According to PBE0@PBE, a (010)-oriented InAl₂GaAs₃Sb surface (Cm) (8.3 Å thick film) has a CBM depth below vacuum of 3.43 eV. At the LDA level, a sheet of BiSbSe3 (R3m) (2 layers) shows a CBM depth below vacuum of 5.10 eV. According to PBE, the (11-20) surface of In2AlP2As (P3m1) (4.2 Å film) has a CBM depth below vacuum of 3.61 eV. At the PBEsol level, a (010)-oriented GaAl₂P₃ surface (Imm2) (17.4 Å thick film) shows a CBM depth below vacuum of 4.49 eV. At the r2SCAN level, a (110)-oriented cubic AlN surface (F4̄3m) (9.3 Å thick film) shows a CBM depth below vacuum of 2.80 eV. When AlN (P63mc) is measured, the electron affinity is 1.9 eV. At the PBEsol level, a (112̄0)-oriented SnGe₂ surface (P3m1) (film thickness: 8.5 Å, termination: H) shows a CBM depth below vacuum of 3.76 eV. At the PBE level, the (001) surface of Li2HOI (Pnma) (6.6 Å film) shows a CBM depth below vacuum of 2.08 eV. According to r2SCAN, the (001) surface of HfO2 (Pbca) (15.2 Å film) has a CBM depth below vacuum of 3.27 eV. In experiments on HfO2 (phase not stated), the electron affinity is 2.7 eV. At the r2SCAN level, a nanosheet of 3R-WS₂ (thickness 1 layer) shows a CBM depth below vacuum of 3.82 eV. At the PBE+D3(BJ) level, a sheet of WMoS3Se (Cm) (1 layer) (remark: doubtful) shows a CBM depth below vacuum of 4.08 eV. At the HSE06 level, the (11-20) surface of Hg3S2Te (P3m1) (6.6 Å film) shows a CBM depth below vacuum of 4.26 eV. According to HSEsol, a nanosheet of BiSbTe₃ has a CBM depth below vacuum of 4.30 eV. At the PBE+D3(BJ) level, a sheet of beta-GaS (P63/mmc) (4 layers) shows a CBM depth below vacuum of 3.97 eV. At the r2SCAN level, the (001) surface of LiAgF4 (P21/c) (8.1 Å film) shows a CBM depth below vacuum of 7.72 eV. According to HSE06@PBE, a (100)-oriented Al₃PAs₂ surface (I4̄m2) (5.9 Å thick film) has a CBM depth below vacuum of 4.90 eV. At the PBE+D3(BJ) level, the (110) surface of α-CsCl (Pm-3m) (11.5 Å film) shows a CBM depth below vacuum of 0.96 eV.